{"formula": "tetragonal InGaSb2(100) [zincblende (110)]/monoclinic Pb2O3(100)", "xc": "r2SCAN+rVV10 with HSE06 band edges", "Ev(InGaSb2) - Ev(Pb2O3) [eV]": 1.36, "Ec(InGaSb2) - Ec(Pb2O3) [eV]": -0.519}
{"formula": "spinel Mg2GeO4(110) deposited on cubic BAs(110)", "xc": "r2SCAN+rVV10", "ideal work of separation [J/m^2]": 1.50, "shortest distance across the interface [Å]": 1.36, "interface dipole Δ [eV]": 0.989}
{"formula": "Fm-3m KI(100) on P4/mbm RbAlF4(001)", "xc": "r2SCAN+rVV10 with HSE06 band edges", "Ev(KI) - Ev(RbAlF4) [eV]": 2.05, "Ec(KI) - Ec(RbAlF4) [eV]": -2.90}
{"formula": "fcc Pt(111)/cubic Si(111), coincidence cell 2", "xc": "r2SCAN+rVV10 with HSE06 band edges", "remark": "this method failed a lab check: a barrier's change between two metals on one substrate", "n-type Schottky barrier [eV]": 0.731, "p-type Schottky barrier [eV]": 0.384, "lab value": "Pt on Si: Schottky barrier for electrons = 0.9 eV (n-type Si), Schottky barrier for holes = 0.25 eV (300 K, p-type)"}
{"formula": "cubic CdTe(111)A deposited on hexagonal MoS2(0001), coincidence cell 2", "xc": "r2SCAN+rVV10", "interface dipole Δ [eV]": 0.0509}
{"formula": "Immm Na2PtO2(011) on Imma Zn2SnO4(101) [spinel (111)]", "xc": "r2SCAN+rVV10", "ideal work of separation [J/m^2]": 1.74, "shortest distance across the interface [Å]": 1.93, "interface dipole Δ [eV]": -1.50}
{"formula": "Pm-3m TbHg(110) on Fm-3m TaN(100)", "xc": "r2SCAN+rVV10", "ideal work of separation [J/m^2]": 2.29, "shortest distance across the interface [Å]": 2.39, "ΔΦ (TbHg relative to TaN) [eV]": 0.731}
{"formula": "orthorhombic TiGe2(010) deposited on tetragonal TiH2(112), coincidence cell 3", "xc": "r2SCAN+rVV10", "ideal work of separation [J/m^2]": 1.62, "shortest distance across the interface [Å]": 2.34, "ΔΦ (TiGe2 relative to TiH2) [eV]": 1.34}
{"formula": "2D heterostructure MoTe2/Sb2Te3", "xc": "r2SCAN+rVV10 with HSE06 band edges", "Ec(MoTe2) - Ec(Sb2Te3) [eV]": 0.726}
{"formula": "bcc Nb(111)/trigonal Mg4Ta2O9(0001)", "xc": "r2SCAN+rVV10 with HSE06 band edges", "remark": "this method failed a lab check: a barrier's change between two metals on one substrate", "n-type Schottky barrier [eV]": 1.23, "p-type Schottky barrier [eV]": 4.66}
{"formula": "α-Zn2SiO4(21-31)/rhombohedral Sb2Te3(0001)", "xc": "r2SCAN+rVV10 with HSE06 band edges", "Ev(Zn2SiO4) - Ev(Sb2Te3) [eV]": -2.35, "Ec(Zn2SiO4) - Ec(Sb2Te3) [eV]": 2.29}
{"formula": "double perovskite NaCa2IO6", "xc": "r2SCAN+rVV10", "enthalpy of formation [eV atom⁻¹]": -2.05}